DFT results

Zr$_{5}$HfB$_{3}$N$_{2}$ (space group Cm) by PBEsol => average volume per atom 14.3 Å3/atom
Ti6Pb2O (space group P-3m1), (10-10) surface, 5.1 Å film by vdW-DF2 => E$_{vac}$ − E$_{F}$ 4.28 eV
Sr$_{2}$GeSe$_{4}$ (space group Ama2), I at the Se position (3-fold site), 1/16 substitution by r2SCAN => total spin moment m$_{s}$ of the cell 1 μ_B, max. atomic spin moment m$_{s}$ 0.227 μ_B
WTi$_{2}$VC$_{4}$ (tungsten titanium vanadium carbide) (space group R3m), (11$\bar{2}$0) face, 7.5 Å thick layer by HSE12s => calculated electronic band gap 0.00 eV
Al2PSb (space group Pmc21) by r2SCAN => average volume per atom 24.6 Å3/atom
intermetallic Y$_{6}$PtIn$_{2}$ (space group P$\bar{6}$2m), neutral interstitial O atom, relative to the pure elements, supercell of 27 atoms by r2SCAN => defect formation enthalpy ΔH$_{f}$ -6.09 eV
manganese tetraboride, (010)-oriented slab, approx. thickness 11 Å, Ga instead of the outermost B by HSE06 => spin polarization near the Fermi level -44.64 %, max. atomic spin moment m$_{s}$ 1.053 μ_B
intermetallic NiAgCu$_{2}$(11$\bar{2}$0) surface (space group R$\bar{3}$m), 3.9 Å thick layer by r2SCAN => DOS near E$_{F}$ (about ±0.2 eV) 0.527 states/eV per atom, spin polarization near the Fermi level -40.58 %, max. atomic spin moment m$_{s}$ 0.727 μ_B
germanium carbide (space group P$\bar{6}$m2), Ga at the Ge position (3-fold site), 1/16 substitution by HSE06 => calculated widest DOS gap near the Fermi level E$_{F}$ 1.231 eV, calculated electronic gap between occupied and empty levels 0.000 eV
PbZnO$_{2}$ (lead zinc oxide) (space group P4mm), 2D slab, 1L nanosheet by LDA => formation energy per atom -1.20 eV atom⁻¹
TlHgCl$_{3}$ (thallium mercury chloride) (space group Pnma), (001) face, 13.9 Å thick layer by HISS => EA 3.03 eV
CuAuSeS$_{3}$ (space group P2$_{1}$/m), Ga at the Se position, 12.5% Ga substitution by PBEsol (remark: doubtful) => total spin moment m$_{s}$ of the cell 0.497 μ_B, max. atomic spin moment m$_{s}$ 0.057 μ_B
intermetallic Mo$_{3}$Co$_{3}$Al$_{2}$(10$\bar{1}$0) surface (space group R32), 8.0 Å thick layer by optB88-vdW => DOS near E$_{F}$ (about ±0.2 eV) 1.091 states/eV per atom
Sc3NiZn2 (space group P4/mmm), (110) surface, 9.1 Å film by SG4 => E$_{vac}$ − E$_{F}$ 3.62 eV
Ba$_{2}$MgCu$_{3}$As$_{4}$ (barium magnesium copper arsenide) (space group P$\bar{4}$m2), neutral As vacancy (site 3 of 3), 30-atom supercell by PBEsol => DOS near E$_{F}$ (about ±0.4 eV) 0.170 states/eV per atom
BaB2SnO6 (space group R-3), Ga substituting for Sn, 1 in 4 by mTASK => calculated widest DOS gap near the Fermi level E$_{F}$ 5.777 eV, calculated electronic gap between occupied and empty levels 0.000 eV